DFT results

Within DFT-PBE, monoclinic SnGe2Si3N8 (C2, #5) (-2.4% biaxial strain parallel to (001), zero out-of-plane strain) is found to have an E_strain of 21.69 meV per atom and an average in-plane normal stress (+ tensile, − compressive) of -12.52 GPa.
rhombohedral ordered In0.5Al0.5N (R-3m, #166) ((0001) biaxial strain, ε = -0.5%) was studied in optB88-vdW, where its E_strain equals 0.790 meV per atom and its average in-plane normal stress (+ tensile, − compressive) equals -2.365 GPa.